DFT results

ReTe2Cl4 (I-4, #82) was studied in HSE06 with spin-orbit coupling, where its excess of the least direct gap over the band gap by HSE06 with spin-orbit coupling equals 0.00 eV and its narrowing of HSE06's band gap by spin-orbit coupling equals 0.36 eV.

InVO4-III was studied in HSE06 with spin-orbit coupling, where its excess of the least direct gap over the band gap by HSE06 with spin-orbit coupling equals 0.00 eV and its narrowing of HSE06's band gap by spin-orbit coupling equals 0.00 eV.

Within HSE06 with spin-orbit coupling, In2TeSe4 (I4/m, #87) is found to have an excess of the least direct gap over the band gap by HSE06 with spin-orbit coupling of 0.13 eV and a narrowing of HSE06's band gap by spin-orbit coupling of 0.01 eV.

spinel CdIn2S4 was studied in HSE06 with spin-orbit coupling, where its excess of the least direct gap over the band gap by HSE06 with spin-orbit coupling equals 0.12 eV and its narrowing of HSE06's band gap by spin-orbit coupling equals 0.00 eV.

Within HSE06 with spin-orbit coupling, Cs2TeSe4 (C2/m, #12) is found to have an excess of the least direct gap over the band gap by HSE06 with spin-orbit coupling of 0.19 eV and a narrowing of HSE06's band gap by spin-orbit coupling of 0.03 eV.

ScInS3 (Cmc2_1, #36) was studied in HSE06 with spin-orbit coupling, where its excess of the least direct gap over the band gap by HSE06 with spin-orbit coupling equals 0.11 eV and its narrowing of HSE06's band gap by spin-orbit coupling equals 0.00 eV.

Ba2Sr(AsO4)2 (R-3m, #166) was studied in HSE06 with spin-orbit coupling, where its excess of the least direct gap over the band gap by HSE06 with spin-orbit coupling equals 0.21 eV and its narrowing of HSE06's band gap by spin-orbit coupling equals 0.01 eV.

Within HSE06 with spin-orbit coupling, Rb2TeCl4 (P4/mmm, #123) is found to have an excess of the least direct gap over the band gap by HSE06 with spin-orbit coupling of 0.04 eV and a narrowing of HSE06's band gap by spin-orbit coupling of -0.09 eV.